Computed values

Formula, Symmetry, System, Theory, Remark, Result
CuFeBr2I2, "P1, triclinic", -, HSE06 hybrid DFT, -, volume 37 Å³/atom
UCo4Sn, "F-43m, cubic", +0.5% uniaxial deformation along [111], PBEsol+SOC, -, "density of states within about 0.2 eV of the Fermi level 1.227 states/eV per atom; energy relative to the unstrained cell 0.224 meV/atom; uniaxial stress, positive in tension 1.023 GPa"
UCoGa, "P-62m, hexagonal", biaxially strained by +2.4% in the (0001) plane, MACE-MPA-0 (machine-learned potential), -, "energy relative to the unstrained cell 7.317 meV/atom; mean in-plane stress, positive in tension 2.824 GPa"
BaZn2O3, "Immm, orthorhombic", -, DFT (PBEsol), -, hole mass (harmonic mean over directions) 0.902 m_e; shear modulus (Hill average) 54.30 GPa; Young's modulus (Hill average) 142.5 GPa; Poisson's ratio (Hill average) 0.312; longitudinal speed of sound in a polycrystal 5.448 km/s
Sn2Se3, "C2/c, monoclinic", -, PET-OMat-S (machine-learned potential), -, lowest optical phonon at the zone centre (negative if imaginary) 33.07 cm⁻¹
IrFeBi2O8, "Cmmm, orthorhombic", -, DFT (PBEsol), doubtful, formation energy -1.0 eV/atom
Cu2CdIn2Se5, "Cm, monoclinic", biaxially strained by -0.8% in the (001) plane, r2SCAN meta-GGA, -, "energy relative to the unstrained cell 0.676 meV/atom; mean in-plane stress, positive in tension -0.539 GPa"
epsilon-FeSi, "P213, cubic", under 12 GPa pressure, DFT-LDA, -, lowest optical phonon at the zone centre (negative if imaginary) 226.2 cm⁻¹
In4Al3P6Sb, R3m, -, r2SCAN meta-GGA, -, volume 25 Å³/atom
ZrCdAl2, "P4/mmm, tetragonal", lattice parameters set to ZrGaAl2 values, HSEsol+SOC, -, calculated band gap 0.0 eV
SrPbHf2O6, "Imm2, orthorhombic", biaxially strained by +1.5% in the (100) plane, DFT (PBEsol), -, volume 14 Å³/atom
Mn2C, "Pnnm, orthorhombic", parallel spins, OFR2, -, magnetic moment 1.3 μB/atom